Calculations on CsMnO2 (space group I41/amd) with r2SCAN+U yield an E_f of -1.8 eV per atom.
With DFT (r2SCAN), we obtain for O9Sr4Ta2 (space group P-3m1) a mass density of 6.21 g/cc, a decomposition energy (negative if stable) of 56 meV/atom and an E_coh per atom of 6.46 eV per atom.
With DFT (PBE), we obtain for LaBO3 (space group P212121) (no spin) an E_f of -3.1 eV per atom.
With DFT (PBE), we obtain for CrS6ScSi2 (space group P2/c) a magnetic moment of 0.0 μB/atom.
Calculations on AgCl6Cs2Mo (space group R3) with r2SCAN+U+rVV10 yield an average volume per atom of 28 A^3/atom.
With hybrid DFT (HSE06), we obtain for Br2Pt2Se (space group I-4m2) a calculated Eg of 1.9 eV.
With DFT (r2SCAN), we obtain for FeN6W4 (space group P-3m1) (remark: the magnetic order is undecided) a maximum on-site magnetic moment of 3.25 μ_B, a magnetisation μ0M of 0.00 T and a magnitude of the spin polarization at the Fermi level of 0.0 %.
With r2SCAN+U, we obtain for CrF6W (space group R-3) an E_f of -2.8 eV per atom.
With DFT (PBE), we obtain for Ge2O7Sr3 (space group I4/mmm) an average volume per atom of 13 A^3/atom.
Calculations on Au2KPt3Rb (space group R-3m) (no spin) with DFT (r2SCAN) yield an average volume per atom of 25 A^3/atom.
With DFT (r2SCAN), we obtain for FeO6SnSr2 (space group P4/mmm) (remark: the magnetic order is undecided) a magnetic moment of 0.0 μB/atom.
Calculations on manganese(III) oxide (space group C2/m) with r2SCAN+rVV10 yield a magnetic moment of 0.0 μB/atom.